DFT results

compound & space group & case & method & remark & result \\
\hline
W2Al5 (100) surface & P4/mbm & 4.6 Å film & hybrid DFT (HSE06) & - & theoretical energy gap 0.00 eV \\
Ti12Sn3Pb & Imm2 & - & DFT (r2SCAN) & - & electronic density of states near the Fermi level (within about 0.4 eV) 1.053 states/eV per atom; energy of mixing ΔE_mix (reference states: Ti3Sn and Ti3Pb, both in space group Cmcm) 0.404 meV/atom \\
Mg3Y3PtCuAl & P3 & neutral Pt interstitial, 27-atom cell & OFR2 & - & electronic density of states near the Fermi level (within about 0.4 eV) 0.650 states/eV per atom \\
Ti2Au3 & I4/mmm & - & r2SCAN-L & - & net spin moment 0.34 μB/atom \\
ScO2 (010) surface & C2/m & 5.0 Å film & DFT (r2SCAN) & - & ionization potential (IP) 4.52 eV \\
NpAsS (100) surface & P4/nmm & 7.6 Å film & SOGGA & - & net spin moment 1.25 μB/atom \\
DyAgTe2 & P-42_1m & - & N12-SX & - & maximum site-projected spin moment 4.965 μB \\
Rb2PtH6 (110) surface & Fm-3m & 8.9 Å film & rVV10 & doubtful: it includes the strain energy of another functional's geometry & E_surf 0.29 J m⁻² \\
rock-salt InP & Fm-3m & Hf substituting for In, 6.25% Hf & DFT-LDA & - & electronic density of states near the Fermi level (within about 0.4 eV) 0.481 states/eV per atom \\
Ru4FeAl5 (110) surface & P4/mmm & 6.3 Å film & DFT (r2SCAN) & - & electronic density of states near the Fermi level (within about 0.2 eV) 0.680 states/eV per atom; spin polarization around the Fermi energy -21.95 %; maximum site-projected spin moment 2.926 μB \\
TiNb2WAl12 & Cmm2 & W_Nb⁰ (site 2 of 2), 48-atom cell & optB88-vdW & - & electronic density of states near the Fermi level (within about 0.4 eV) 0.227 states/eV per atom \\
VWAs8 & C2 & - & hybrid DFT (HSE06) & - & electronic density of states near the Fermi level (within about 0.4 eV) 0.267 states/eV per atom \\